Calculated properties

We ran PBEsol on the hcp Ru(0001) / about 20 Å of melt-quenched TaN / hcp Ru(0001) junction (the lowest in energy of 3 small samples, listed from the bottom up, close-packed rows parallel) (remark: the same calculation in r2SCAN missed its lab check; a learned potential made the glass) and found that its rigid work of separation (at the weakest rigid cut) is 4.27 J/m², its relaxed work of separation (at the weakest rigid cut) is 2.20 J/m², its rigid work of separation (between the lower Ru and the TaN) is 4.86 J/m² and its rigid work of separation (between the TaN and the upper Ru) is 5.30 J/m².

When the CsCl-type RuAl(110) / about 5 Å of melt-quenched TiN / CsCl-type RuAl(110) junction (the lowest in energy of 3 small samples, listed from the bottom up, close-packed rows parallel) is calculated with PBEsol (remark: the same calculation in r2SCAN missed its lab check; a learned potential made the glass; the film has reacted with the leads), the rigid work of separation (at the weakest rigid cut) is 3.92 J/m², the relaxed work of separation (at the weakest rigid cut) is 2.61 J/m², the rigid work of separation (between the lower RuAl and the TiN) is 3.92 J/m² and the rigid work of separation (between the TiN and the upper RuAl) is 4.25 J/m².

When the hcp Ru(0001) / about 10 Å of melt-quenched Ta2ON / hcp Ru(0001) junction (the lowest in energy of 3 small samples, listed from the bottom up, close-packed rows parallel) is calculated with PBEsol (remark: the same calculation in r2SCAN missed its lab check; a learned potential made the glass), the rigid work of separation (at the weakest rigid cut) is 3.52 J/m², the relaxed work of separation (at the weakest rigid cut) is 2.32 J/m², the rigid work of separation (between the lower Ru and the Ta2ON) is 6.46 J/m² and the rigid work of separation (between the Ta2ON and the upper Ru) is 5.95 J/m².

We ran PBEsol on the hcp Ru(0001) / melt-quenched Ta₂N (thickness ≈ 10 Å) / hcp Ru(0001) trilayer (lowest-E of 3 small models, layers in order from the bottom up, parallel close-packed rows) (remark: the same calculation in r2SCAN missed its lab check; a learned potential made the glass; the film is partly ordered) and found that its rigid work of separation (at the weakest rigid cut) is 4.85 J/m², its relaxed work of separation (at the weakest rigid cut) is 3.85 J/m², its rigid work of separation (between the lower Ru and the Ta2N) is 5.65 J/m² and its rigid work of separation (between the Ta2N and the upper Ru) is 5.44 J/m².

When cleavage on the (11-20) plane of Si3N4 [P63/m] (β-Si3N4-type structure, a cut that shares one atomic plane's atoms between the two sides, with N outermost on both sides) is calculated with r2SCAN (remark: not checked against measurements; this cut was chosen for its relaxed work, and a flat one may break fewer bonds), the rigid work of separation (both faces together, unrelaxed) is 7.78 J/m², the peak traction (in rigid separation) is 60.0 GPa, the opening at the peak traction is 0.45 Å and the rigid work of separation per broken bond is 4.65 eV.

We ran r2SCAN on cleavage along the (110) plane of tantalum carbide [Fm3̄m] (tantalum and carbon in the top layer of each fracture surface, split between planes spaced 1.58 Å apart) (remark: not checked against measurements; r2SCAN probably overstates the clean faces' magnetism) and found that its rigid work of separation (both faces together, unrelaxed) is 7.85 J/m², its peak traction (in rigid separation) is 53.4 GPa, its opening at the peak traction is 0.56 Å and its rigid work of separation per broken bond is 1.72 eV.

When the fcc Ir(111) – a-TaN – fcc Ir(111) junction, a-TaN melt-quenched and about 10 Å thick (mean of 3 small samples, listed from the bottom up, close-packed rows parallel, the two leads aligned) is calculated with r2SCAN (remark: this method missed its lab check; a learned potential made the glass; the film is partly ordered), the rigid work of separation (at the weakest rigid cut) is 3.83 J/m² and the relaxed work of separation (at the weakest rigid cut) is 3.61 J/m².

When the bcc Mo(110)/melt-quenched W₂B/bcc Mo(110) junction with a W₂B thickness of about 10 Å (mean of 3 small-cell samples, bottom→top, close-packed rows parallel) is calculated with r2SCAN (remark: this method missed its lab check; a learned potential made the glass), the rigid work of separation (at the weakest rigid cut) is 6.06 J/m² and the relaxed work of separation (at the weakest rigid cut) is 5.70 J/m².

We ran PBEsol on the CsCl-type NiAl(110) / about 10 Å of melt-quenched TaN / CsCl-type NiAl(110) junction (lowest-E of 3 small models, layers in order from the bottom up, parallel close-packed rows) (remark: the same calculation in r2SCAN missed its lab check; a learned potential made the glass) and found that its rigid work of separation (at the weakest rigid cut) is 3.50 J/m², its relaxed work of separation (at the weakest rigid cut) is 2.34 J/m², its rigid work of separation (between the lower NiAl and the TaN) is 3.68 J/m² and its rigid work of separation (between the TaN and the upper NiAl) is 3.50 J/m².

When the B20 CoSi(001) / about 10 Å of melt-quenched TaN / B20 CoSi(001) junction (mean of 3 small-cell samples, bottom→top, close-packed rows parallel) is calculated with r2SCAN (remark: this method missed its lab check; a learned potential made the glass), the rigid work of separation (at the weakest rigid cut) is 4.06 J/m² and the relaxed work of separation (at the weakest rigid cut) is 3.31 J/m².

We ran r2SCAN on the bcc Mo(110) / about 10 Å of melt-quenched TaN / fcc Cu(111) junction (the lowest in energy of 3 small samples, listed from the bottom up, matched at 11:14 surface cells, strained by up to 1.7%, each crystal's close-packed rows turned from the last one's by 4°) (remark: this method missed its lab check; a learned potential made the glass) and found that its rigid work of separation (at the weakest rigid cut) is 2.96 J/m², its relaxed work of separation (at the weakest rigid cut) is 2.82 J/m², its rigid work of separation (between the lower Mo and the TaN) is 5.21 J/m² and its rigid work of separation (between the TaN and the upper Cu) is 3.37 J/m².

When the L12 Al3Sc(111) / about 10 Å of melt-quenched TaN / L12 Al3Sc(111) junction (the lowest in energy of 3 small samples, listed from the bottom up, close-packed rows parallel, the two leads twinned) is calculated with PBEsol (remark: the same calculation in r2SCAN missed its lab check; a learned potential made the glass; the film has reacted with the leads), the rigid work of separation (at the weakest rigid cut) is 2.66 J/m², the relaxed work of separation (at the weakest rigid cut) is 2.50 J/m², the rigid work of separation (between the lower Al3Sc and the TaN) is 4.08 J/m² and the rigid work of separation (between the TaN and the upper Al3Sc) is 5.75 J/m².

When the bcc Mo(110) / about 7 Å of melt-quenched MoO2 / fcc Rh(111) junction (the lowest in energy of 3 small samples, listed from the bottom up, matched at 14:15 surface cells, strained by up to 1.7%, each crystal's close-packed rows turned from the last one's by 11°) is calculated with PBEsol (remark: the same calculation in r2SCAN missed its lab check; a learned potential made the glass), the rigid work of separation (at the weakest rigid cut) is 1.62 J/m², the relaxed work of separation (at the weakest rigid cut) is 0.81 J/m², the rigid work of separation (between the lower Mo and the MoO2) is 9.78 J/m² and the rigid work of separation (between the MoO2 and the upper Rh) is 6.24 J/m².

We ran r2SCAN on the MnP-type NiSi(010) / about 5 Å of melt-quenched TiN / MnP-type NiSi(010) junction (lowest-E of 3 small models, layers in order from the bottom up, parallel close-packed rows) (remark: this method missed its lab check; a learned potential made the glass; the film has reacted with the leads) and found that its rigid work of separation (at the weakest rigid cut) is 3.25 J/m², its relaxed work of separation (at the weakest rigid cut) is 1.92 J/m², its rigid work of separation (between the lower NiSi and the TiN) is 3.33 J/m² and its rigid work of separation (between the TiN and the upper NiSi) is 3.25 J/m².

We ran PBEsol on the hcp Ru(0001) / melt-quenched W₂N (thickness ≈ 10 Å) / hcp Ru(0001) trilayer (lowest-E of 3 small models, layers in order from the bottom up, parallel close-packed rows) (remark: the same calculation in r2SCAN missed its lab check; a learned potential made the glass) and found that its rigid work of separation (at the weakest rigid cut) is 5.23 J/m², its relaxed work of separation (at the weakest rigid cut) is 4.71 J/m², its rigid work of separation (between the lower Ru and the W2N) is 5.23 J/m² and its rigid work of separation (between the W2N and the upper Ru) is 5.80 J/m².

We ran r2SCAN on cleavage along the (001) plane of gallium oxide [C2/m] (β-Ga₂O₃ prototype, setting b < c < a, β = 104°, O/O terminations, atomic plane spacing of 0.71 Å at the cut) (remark: not checked against measurements) and found that its rigid work of separation (both faces together, unrelaxed) is 4.83 J/m², its peak traction (in rigid separation) is 34.7 GPa, its opening at the peak traction is 0.54 Å and its rigid work of separation per broken bond is 1.41 eV.

When the bcc W(110)/melt-quenched Ta₃SiN₂/bcc W(110) junction with a Ta₃SiN₂ thickness of about 10 Å (lowest-E of 3 small models, layers in order from the bottom up, parallel close-packed rows) is calculated with PBEsol (remark: the same calculation in r2SCAN missed its lab check; a learned potential made the glass), the rigid work of separation (at the weakest rigid cut) is 5.21 J/m², the relaxed work of separation (at the weakest rigid cut) is 4.01 J/m², the rigid work of separation (between the lower W and the Ta3SiN2) is 6.28 J/m² and the rigid work of separation (between the Ta3SiN2 and the upper W) is 5.96 J/m².

When the fcc Ir(111) – a-TiN – fcc Ir(111) junction, a-TiN melt-quenched and about 10 Å thick (lowest total energy of 3 small trial structures, bottom layer first, close-packed directions parallel, both leads aligned with one another) is calculated with RPBE (remark: the same calculation in r2SCAN missed its lab check; a learned potential made the glass; the film is partly ordered), the rigid work of separation (at the weakest rigid cut) is 3.33 J/m², the relaxed work of separation (at the weakest rigid cut) is 3.12 J/m², the rigid work of separation (between the lower Ir and the TiN) is 3.70 J/m² and the rigid work of separation (between the TiN and the upper Ir) is 4.31 J/m².

We ran r2SCAN on the bcc W(110)/melt-quenched TaN/bcc W(110) junction with a TaN thickness of about 5 Å (lowest-E of 3 small models, layers in order from the bottom up, parallel close-packed rows) (remark: this method missed its lab check; a learned potential made the glass; the film has reacted with the leads; it has moments that may be an artifact) and found that its rigid work of separation (at the weakest rigid cut) is 4.57 J/m², its relaxed work of separation (at the weakest rigid cut) is 2.95 J/m², its rigid work of separation (between the lower W and the TaN) is 5.50 J/m² and its rigid work of separation (between the TaN and the upper W) is 6.32 J/m².

We ran RPBE on the hcp Ru(0001) / melt-quenched TiO (thickness ≈ 4 Å) / hcp Ru(0001) trilayer (lowest-E of 3 small models, layers in order from the bottom up, parallel close-packed rows) (remark: the same calculation in r2SCAN missed its lab check; a learned potential made the glass) and found that its rigid work of separation (at the weakest rigid cut) is 2.39 J/m², its relaxed work of separation (at the weakest rigid cut) is 0.70 J/m², its rigid work of separation (between the lower Ru and the TiO) is 3.68 J/m² and its rigid work of separation (between the TiO and the upper Ru) is 3.75 J/m².

We ran r2SCAN on the C54 TiSi2(001) / about 10 Å of melt-quenched TaN / C54 TiSi2(001) junction (mean of 3 small samples, listed from the bottom up, close-packed rows parallel, with a the shortest axis and c the longest) (remark: this method missed its lab check; a learned potential made the glass; it has moments that may be an artifact) and found that its rigid work of separation (at the weakest rigid cut) is 3.67 J/m².

When the fcc Cu(111) – a-TiN – fcc Cu(111) junction, a-TiN melt-quenched and about 5 Å thick (lowest total energy of 3 small trial structures, bottom layer first, close-packed directions parallel, both leads aligned with one another) is calculated with r2SCAN (remark: this method missed its lab check; a learned potential made the glass; the film has reacted with the leads; it has moments that may be an artifact), the rigid work of separation (at the weakest rigid cut) is 1.71 J/m², the relaxed work of separation (at the weakest rigid cut) is 1.26 J/m², the rigid work of separation (between the lower Cu and the TiN) is 2.68 J/m² and the rigid work of separation (between the TiN and the upper Cu) is 1.71 J/m².

We ran PBEsol on the CsCl-type RuAl(110) / about 10 Å of melt-quenched TaN / CsCl-type RuAl(110) junction (lowest-E of 3 small models, layers in order from the bottom up, parallel close-packed rows) (remark: the same calculation in r2SCAN missed its lab check; a learned potential made the glass) and found that its rigid work of separation (at the weakest rigid cut) is 4.36 J/m², its relaxed work of separation (at the weakest rigid cut) is 4.19 J/m², its rigid work of separation (between the lower RuAl and the TaN) is 5.16 J/m² and its rigid work of separation (between the TaN and the upper RuAl) is 4.87 J/m².

When the bcc Mo(110)/melt-quenched Mo₂O₅/bcc Mo(110) junction with a Mo₂O₅ thickness of about 7 Å (mean of 3 small-cell samples, bottom→top, close-packed rows parallel) is calculated with r2SCAN (remark: this method missed its lab check; a learned potential made the glass; the film has reacted with the leads), the rigid work of separation (at the weakest rigid cut) is 2.79 J/m² and the relaxed work of separation (at the weakest rigid cut) is 1.17 J/m².